amorphous InGaZnO4 (cooled at 270 K/ps), Ga atom (neighbours O at 1.77, 1.85, 1.89 and 1.91 Å; nearest metal Ga at 2.98 Å; 2.09 Å from the defect) at an O vacancy (charge +2; the missing O was bonded to 1 In and 2 Ga; nearest metals Ga at 1.6 Å, Ga at 2.1 Å, In at 2.3 Å, In at 3.3 Å and Zn at 3.6 Å)
functional: LAK ΔSCF on r2SCAN geometries
remark: not checked against measurements; a learned potential made the glass; includes a lasting rearrangement of the glass; without the cell's charged background, about 0.2 eV higher per unit of positive charge
core-level Ga 2p binding-energy shift (relative to its element's mean in the defect-free film): 0.33 eV